DFT results

When ScFe3O6 [Pna21] is calculated with r2SCAN+U, the bulk elastic modulus is 172 GPa.
We ran DFT-r2SCAN on Y5B [P2/c] and found that its ρ is 4.39 g/cm3, its energy relative to competing phases is 37 meV/atom, its cohesive energy of the solid is 4.59 eV per atom and its total density of states (TDOS) at E_F is 0.78 per eV per atom.
We ran DFT-r2SCAN on caesium tin iodide [Pnma] and found that its computed direct band gap is 0.88 eV.
When Cr4CoLiS8 [F-43m] is calculated with DFT-r2SCAN, the magnetization M is 0.6 μB per atom.
We ran r2SCAN+rVV10 on VTi2TeSe4 [P-1] and found that its ρ is 5.57 g/cm3, its energy relative to competing phases is 23 meV/atom, its cohesive energy of the solid is 4.66 eV per atom and its total density of states (TDOS) at E_F is 0.13 per eV per atom.
When GaCO3F [P63/m] is calculated with r2SCAN+rVV10, the magnetization M is 0.0 μB per atom.
When Cu4O3 [I-43d] is calculated with DFT-r2SCAN, the formation energy per atom is -0.4 eV per atom.
When Sb4Po4SeS [P2/m] is calculated with r2SCAN+D4, the ρ is 7.49 g/cm3, the energy relative to competing phases is 3 meV/atom and the total density of states (TDOS) at E_F is 0.00 per eV per atom.